Calculated properties

[r2SCAN ΔSCF on r2SCAN+rVV10 geometries] clean Ru(0001), O atom (bonded to H and S) of intact adsorbed MeSO3H, adsorbate coverage of 0.99 per nm² (remark: not checked against measurements; at best metastable, as a reacted form is lower): core-level O 1s binding-energy shift (relative to O bonded to H and S in gaseous MeSO3H, after adding the adsorbate-free surface's work function) = -1.62 eV, initial-state part of the O 1s shift (relative to O bonded to H and S in gaseous MeSO3H, after adding the adsorbate-free surface's work function) = 1.45 eV, final-state (screening) part of the O 1s shift (relative to O bonded to H and S in gaseous MeSO3H, after adding the adsorbate-free surface's work function) = -3.07 eV
[DD-r2SCAN] rhombohedral lanthanum aluminium oxide, Al-site Mg (MgAl), ground-state configuration in each charge state (remark: rough, as the host's stress is far from linear; not checked against measurements): lowest principal value of the elastic dipole tensor for q = -1, EF = E_VBM (positive = expansive) = 8.7 eV, intermediate principal double-force moment of the defect (elastic dipole, positive = expansive), charge -1, Fermi level at the top of the valence band = 9.6 eV, highest principal component of the elastic dipole tensor, P_max (charge state -1, Fermi level at the valence band maximum, positive for expansion of the host) = 9.6 eV
[r²SCAN] wurtzite-structure GaN with 8.33% of its cation sites occupied by Sc, film orientation (0001), -1% biaxial strain, single quasi-random Ga₄₄Sc₄N₄₈ supercell, mono-domain (remark: not checked against measurements): 33 component of the piezoelectric stress tensor e = 0.76 C m⁻², 31 component of the piezoelectric stress tensor e = -0.52 C m⁻², 15 component of the piezoelectric stress tensor e = -0.33 C m⁻², effective thin-film piezoelectric coefficient e31,f = -0.74 C m⁻²
[ωB97X-D3(BJ)] gaseous IrO(OH)⁺, doublet, cation of: hydroxooxoiridium: shortest center-to-ligand Ir-O distance = 1.622 angstrom, maximum Ir–O distance (central atom to ligand) = 1.761 angstrom, O-Ir-O bond angle = 179 °
[LAK on r2SCAN geometries] SiGe (F-43m) with Bi replacing 1.56% of the Si atoms (3.7×10²⁰ cm⁻³), periodically doped ordered alloy, neutral impurities, r2SCAN cell parameters from before doping, excluding SOC (remark: the same calculation in HSE06 missed its lab check): theoretical energy gap change of the dopant-free host with an equal number of excess electrons in a homogeneous neutralizing background = -0.001 eV, optical mass of the pristine host at the same free-electron density with compensating jellium = 0.338 mₑ, unscreened plasma frequency of the undoped host with the same number of electrons in a jellium background = 1.22 eV
[r2SCAN+rVV10] methylated amorphous SiO2 (a model of SiOCH), with 2.8 Si-CH3 and 1.4 OH per nm², carrying the product of O-H* + Mo(NtBu)2(NMe2)2 → O-Mo(NtBu)2(NMe2)* + HNMe2, reaction Mo(NtBu)2(NMe2)* + H2 → MoH(NtBu)2* + HNMe2, 1.45 nm² cell (remark: one patch of a glass that a learned potential made; the reference surface relaxed to a lower form; the slab may have a lower form): atoms-in-molecules (AIM) charge of the reacting Mo atom at the transition state = 2.32 e, atoms-in-molecules (AIM) charge of the reacting N atom at the transition state = -1.19 e
[ωB97M-V//ωB97X-D3(BJ)] gas-phase ion-pair formation e⁻ + CuH(dmap) → Cu(dmap)⁺ + H⁻ + e⁻, dmap: 1-dimethylamino-2-propoxo (remark: not checked against measurements): thermochemical threshold at 0 K = 8.59 eV
[PBEsol ΔSCF on r2SCAN+rVV10 geometries] clean Mo(110), surface Mo atom (bonded to 10 Mo, and to O and Mo of the adsorbate; level with the adsorbate-free surface's top heavy atom) beside reacted MoOCl4 (split into ClMoO (on Mo) and 3 × Cl (on Mo)), adsorbate coverage of 0.89 per nm² (remark: its lab check passed, but had no case like this; other products may be lower): binding energy Eb of the molybdenum 3d5/2 level with respect to the Fermi energy after calibration to one experimental line = 227.73 eV, Mo 3d5/2 BE shift from the substrate signal = -0.17 eV
[B2GP-PLYP-D3(BJ)//ωB97X-D3(BJ)] gas-phase ion-pair formation e⁻ + Rh(acac)(cod) → Rh(acac)⁻ + cod⁺ + e⁻, acac: acetylacetonato, cod: 1,5-cyclooctadiene (remark: not checked against measurements; the double hybrid and the other functionals disagree; a ground state's spin is unsure): thermochemical threshold at 0 K = 12.31 eV
[PBEsol] P42/nmc tetragonal Hf₀.₅Zr₀.₅O₂, Sb on 18.8% of cation sites, compensating O vacancies on 4.69% of O sites, σ = 0, single SQS configuration, Hf₁₃Zr₁₃Sb₆O₆₁ (remark: the same calculation in r2SCAN+rVV10 missed its lab check; the tetragonal cell is distorted, and is tetragonal only on average): relative energy (polar Pca2_1 phase = 0) = -10.7 meV per formula unit
[r2SCAN+rVV10] (0001)-oriented β-Si₃N₄ with surface concentrations of 6.0 × 10¹⁴ NH₂/cm² and 6.0 × 10¹⁴ NH/cm², N atom (in C6H23HfN6Ti; bonded to 2 H and Hf; accepting an H bond from N) of the adsorbed product of the step Hf-N-H* + Ti(NMe2)4 → Hf-N-Ti(NMe2)3* + HNMe2 (earlier: HfCl4 binds at N-H and loses Cl as HCl, then NH3 replaces the grafted group's Cl with NH2, releasing HCl (three times)), adsorbate coverage of 0.67 per nm² (remark: the product may have lower forms): d_min(N–H) = 1.01 angstrom, largest bond length d(N–H) = 1.02 angstrom, d(N–Hf) = 2.17 angstrom, acceptor···H separation in the H bond accepted from N–H = 1.87 angstrom, height relative to the topmost heavy atom of the surface before adsorption = 1.9 angstrom
[r2SCAN-D4//PBE0-D3(BJ)] gas-phase reaction SnMe3(NHEt) → SnHMe3 + HN=CHMe (remark: not checked against measurements): ΔH_rxn at 298 K = 86.7 kJ mol⁻¹